Computed values

formula; symmetry; case; theory; remark; result
monoclinic HfO₂; P2₁/c; Hg replacing Hf, net spin moment: 1 μB for charge -1, 0 μB for charge -2; DD-r2SCAN + one-dimensional multiphonon theory with HSE06 coupling; "the host also self-traps holes; other routes probably dominate; near or past the s-wave limit, so it only shows fast capture; depends on where the coupling is taken; such values missed their lab check badly, and real capture can be far faster"; direct multiphonon capture cross-section at 300 K (hole capture at charge -2) 1.2e-17 cm²
GaN; -; Ga-on-N antisite defect, net spin moment: 2 μB for charge 0, 1 μB for charge -1; HSE06 + one-dimensional multiphonon theory; "from an extrapolated curve; other routes probably dominate; such values missed their lab check badly, and real capture can be far faster"; "direct multiphonon capture cross-section at 300 K (electron capture at charge 0) 7.5e-17 cm²; direct multiphonon capture cross-section at 150 K (electron capture at charge 0) 1.2e-16 cm²; direct multiphonon capture cross-section at 450 K (electron capture at charge 0) 5.5e-17 cm²; direct multiphonon capture coefficient at 300 K (electron capture at charge 0) 2e-09 cm³/s; activation energy of the capture cross-section near 300 K (electron capture at charge 0) -0.02 eV"
4H-SiC; P63mc; interstitial Pt, net spin 1 μB at charge -1 and 0 μB at charge -2; DD-r2SCAN + one-dimensional multiphonon theory with HSE06 coupling; such values missed their lab check badly, and real capture can be far faster; direct multiphonon capture cross-section at 300 K (electron capture at charge -1) 9.8e-17 cm²
Si; -; complex of a substitutional Au dopant and a substitutional C dopant, net spin moment: 1 μB for charge 0, 2 μB for charge -1; HSE06 + one-dimensional multiphonon theory; "the spin is unsure; from an extrapolated curve; other routes probably dominate; such values missed their lab check badly, and real capture can be far faster"; "direct multiphonon capture cross-section at 300 K (hole capture at charge -1) 1.9e-20 cm²; direct multiphonon capture cross-section at 150 K (hole capture at charge -1) 1.3e-22 cm²; direct multiphonon capture cross-section at 450 K (hole capture at charge -1) 4.9e-19 cm²; direct multiphonon capture coefficient at 300 K (hole capture at charge -1) 2.9e-13 cm³/s; activation energy of the capture cross-section near 300 K (hole capture at charge -1) 0.21 eV"
alpha-quartz SiO2; P3221; B on Si's site next to interstitial H, net spin 1 μB at charge +1 and 0 μB at charge 0; DD-r2SCAN + one-dimensional multiphonon theory with HSE06 coupling; "one vibration describes it poorly; the carrier changes its orbital on the way; from an extrapolated curve; near or past the s-wave limit, so it only shows fast capture; such values missed their lab check badly, and real capture can be far faster"; direct multiphonon capture cross-section at 300 K (hole capture at charge 0) 3.1e-14 cm²
β-Si₃N₄; -; Si interstitial, net spin moment: 1 μB for charge +1, 0 μB for charge 0; r2SCAN + one-dimensional multiphonon theory with HSE06 coupling; "the spin is unsure; other routes probably dominate; depends on where the coupling is taken; such values missed their lab check badly, and real capture can be far faster"; direct multiphonon capture cross-section at 300 K (electron capture at charge +1) 5.6e-18 cm²
beta-Ga2O3; C2/m; N on O's site, on the O site with 3 Ga neighbours at a mean 1.91 Å, net spin 1 μB at charge +4 and 0 μB at charge +3; DD-r2SCAN + one-dimensional multiphonon theory with HSE06 coupling; "it has rearranged away from the named sites; the same atoms are lower as another defect; one charge is never the lowest (negative U); the spin is unsure; other routes probably dominate; depends on where the coupling is taken; such values missed their lab check badly, and real capture can be far faster"; direct multiphonon capture cross-section at 300 K (electron capture at charge +4) 2.2e-23 cm²
InGaZnO4; P2/m; S on O's site, with its cations ordered, on the O site with 1 Ga + 3 In neighbours at a mean 2.15 Å, net spin 0 μB at charge +6 and 1 μB at charge +5, in a metastable form at charge +6; HISS + one-dimensional multiphonon theory with HSE06 coupling; "it has rearranged away from the named sites; the same atoms are lower as another defect; one charge is never the lowest (negative U); an unsure charge correction; the carrier changes its orbital on the way; from an extrapolated curve; near or past the s-wave limit, so it only shows fast capture; such values missed their lab check badly, and real capture can be far faster"; direct multiphonon capture cross-section at 300 K (electron capture at charge +6) 1.5e-12 cm²